Simulation summary

[HSE] In2Ga4Te5Se, neutral Ga-on-In antisite (next to 1 Ga, 2 Se and 1 Te) in a sheet, 36-atom cell: computed width of the largest electronic gap close to E_F = 2.140 eV, computed gap between the highest occupied and lowest unoccupied levels = 2.140 eV
[PBEsol+D3(BJ)] tetragonal La2SrS2F4 [I4/mmm, no. 139], S-site Bi (Bi_{S}), 1 of 8 replaced: net spin magnetic moment per cell = 1 μB, maximum local spin moment = 0.451 μB
[PET-OMat-S (machine-learned potential)] Pd2Cu5 [C2/m]: heat of formation = -0.10 eV/atom
[SCAN+rVV10] Pd4Ni, (001) film, about 9 Å thick ({100} on the underlying cubic axes), with Li for the outermost Pd: work function Φ = 3.11 eV
[r2SCAN+rVV10] monoclinic FeRuP4 [P2/m, no. 10]: electron band mass = 1.10 mₑ
[GGA-PBEsol] SrLa5In4 [P4/mmm]: elastic tensor component C33 = 41.13 GPa, elastic tensor component C44 = 25.19 GPa, Poisson's ratio (Hill) = 0.301, speed of sound (longitudinal, polycrystalline) = 2.985 km s⁻¹, transverse sound velocity v_t of the polycrystalline aggregate = 1.592 km s⁻¹, Debye characteristic temperature from elastic data = 166.2 K
[HSEsol] orthorhombic Cu3Au5 [Cmmm, no. 65]: DOS within ~0.4 eV of E_F = 0.208 states/eV per atom
[DD-r2SCANH] rhombohedral hexalithium uranate (Li6UO6) [R-3m, no. 166]: computed width of the largest electronic gap close to E_F = 5.883 eV, computed gap between the highest occupied and lowest unoccupied levels = 5.883 eV
[optB88-vdW] Ga2Ir4SrGe4, (001) slab, slab thickness of about 9 Å, surface indexed in the ordered cell: DOS within ~0.2 eV of E_F = 0.423 states/eV per atom
[PET-MAD-S 1.6 (machine-learned potential)] Pt2S3Se, neutral vacancy on the S sublattice (V_{S}) (site 1 of 3) in a sheet, 36-atom cell, chemical potentials of the pure elements: ΔE_f = 2.40 eV
[N12] tetragonal HgMgS2 [I-42d, no. 122], S-site Cl (Cl_{S}), 1 of 16 replaced (remark: doubtful: it includes the strain energy of another functional's geometry): energy of substitution = 0.09 eV
[PET-OMat-S (machine-learned potential)] monoclinic Fe4Si3Ge5 [C2, no. 5]: volume per atom = 16.2 Å3/atom
[LDA] orthorhombic TaO2I [Cmcm, no. 63], 2D sheet, 1L: conduction band minimum below the vacuum level = 5.14 eV
[MS-B86bl] Pt2AuGa2 [P4/mbm], (100) surface, 14.8 Å film: DOS within ~0.2 eV of E_F = 0.254 states/eV per atom
[HSE] monoclinic ZnHgMg2Se3S [Cm, no. 8]: computed band gap E_g = 2.22 eV
[r²SCAN] Co5Ga4Al [P4/mmm] (remark: doubtful: it includes the strain energy of another functional's geometry): heat of formation = -0.27 eV/atom